Crystal & Symmetry & Case & Theory & Remark & Result & observed \\
\hline
1T-TiSe₂ & P3̄m1 & La_Ti, substituted fraction x = 1/9 & LDA & doubtful: it includes the strain energy of another functional's geometry & substitution energy 0.52 eV & - \\
As₂S₃ & - & neutral V_S (site 2 of 2) in a sheet, calculated in a cell of 30 atoms & HSE06 & - & calculated widest gap near the Fermi level 2.782 eV; calculated gap between filled and empty levels 2.782 eV & - \\
beta-Y₂Si₂O₇ & C2/m & (110)-oriented surface, 5.4 Å thick film & PBE & - & surface energy 1.02 J/m2 & - \\
CaLaCd2 & Fm-3m & (110) surface, 5.4 Å film & PBE+D4 & - & work function 3.12 eV & - \\
ScCu2InO4 & P-3m1 & - & HSEsol & - & calculated widest gap near the Fermi level 2.055 eV; calculated gap between filled and empty levels 2.055 eV & - \\
TaNbN2 & Imm2 & neutral N vacancy, 32-atom cell & LDA & doubtful & density of states within about 0.4 eV of the Fermi level 0.207 states/eV per atom & - \\
TiIrSi2 & Pmn21 & (100) surface, 7.9 Å film & PW91 & - & density of states within about 0.2 eV of the Fermi level 0.581 states/eV per atom & - \\
AlW₂N & P6₃/mmc & O_N, substituted fraction x = 1/8 & r²SCAN & doubtful: it includes the strain energy of another functional's geometry & substitution energy -0.68 eV & - \\
WTi3O8 & Cmmm & neutral O vacancy (site 3 of 3), 24-atom cell & PW91 & doubtful & density of states within about 0.4 eV of the Fermi level 0.430 states/eV per atom & - \\
Pd₂Pt & I4/mmm & (001)-oriented surface, 11.9 Å thick film & PBE & - & work function 5.08 eV & - \\
Zn₄S₃Te & Amm2 & - & HSE06@PBE & - & calculated band gap 1.62 eV & - \\
Cs2FCl & R-3m & under -1.2% of biaxial strain in the (0001) plane (on the ordered crystal's own axes) & LDA & - & calculated widest gap near the Fermi level 4.831 eV; calculated gap between filled and empty levels 4.831 eV & - \\
SnSi3O8 & Cmmm & neutral Si vacancy (site 2 of 2), 24-atom cell & rSCAN & doubtful: the moment doesn't fit the electron count, so bands are partly filled on this k-mesh & calculated widest gap near the Fermi level 4.140 eV; calculated gap between filled and empty levels 0.000 eV & - \\
Ag3Na5O4 & I4/mmm & neutral Na vacancy (10-fold site), 24-atom cell, from the pure elements & PBE & - & formation energy 1.87 eV & - \\
δ-HfN & - & - & PBEsol & - & bulk modulus 288 GPa & bulk modulus = 306 GPa (rock salt) \\
InSbSeTe2 & R3m & sheet, 1 layer & PBEsol & doubtful & ionization energy 4.92 eV & - \\
HgCdTe₂ & R3m & (112̄0)-oriented surface, 7.0 Å thick film & PET-MAD-S 1.6+D3(BJ) (machine-learned potential) & - & surface energy 0.37 J/m2 & - \\
BaTiO3 & Amm2 & P substituting for O (next to 2 Ti), 1 in 18 & PBE & - & substitution energy 6.59 eV & - \\
CuAu-type PtNi & - & (110)-oriented surface, 9.5 Å thick film & vdW-DF-C09 & - & density of states within about 0.2 eV of the Fermi level 1.631 states/eV per atom; spin polarisation near the Fermi level -48.93 %; largest spin moment on one atom 0.741 μB & - \\
ZnTi₂Si & Pmmm & (110)-oriented surface, 9.0 Å thick film & PBEsol & - & surface energy 2.03 J/m2 & - \\
Zn₄MgO₅ & Cm & neutral V_O (site 3 of 5), 30-site supercell, all Δμ = 0 relative to the elemental phases & PBEsol & - & formation energy 3.81 eV & - \\
Zr₃SiO₈ & Cmmm & - & mBJ & - & calculated widest gap near the Fermi level 3.652 eV; calculated gap between filled and empty levels 3.652 eV & - \\
Pb₃CaI₈ & P3̄m1 & two-dimensional crystal, 1-layer & PBE & - & ionization energy 6.44 eV & - \\
WVN₂ & Imm2 & - & PBE & - & density of states within about 0.2 eV of the Fermi level 0.526 states/eV per atom; mean Fermi velocity 3.860 10⁵ m/s & - \\